Computed values

| compound | symmetry | system | method | remark | result |
|---|---|---|---|---|---|
| Li2CaAg2Bi2 | No. 166 | - | DFT (r2SCAN) | - | near-Fermi-level density of states (DOS, window half-width ≈ 0.2 eV) 0.141 states/eV per atom |
| TiNiCu4Al2 | No. 47 | - | hybrid DFT (HSE06) | - | near-Fermi-level density of states (DOS, window half-width ≈ 0.2 eV) 0.397 states/eV per atom |
| SrPd2Si2 | P4/nmm | +3.38% shear strain between [001] and [110] | DFT-PBEsol | - | near-Fermi-level density of states (DOS, window half-width ≈ 0.2 eV) 0.456 states/eV per atom; strain energy 3.688 meV per atom; shear stress τ 1.942 GPa |
| HfZrTi2V2Ru2 | No. 115 | - | rVV10 | not the ground state | near-Fermi-level density of states (DOS, window half-width ≈ 0.2 eV) 1.234 states/eV per atom; spin polarization near the Fermi level -30.48 %; largest on-site spin moment 1.496 Bohr magnetons |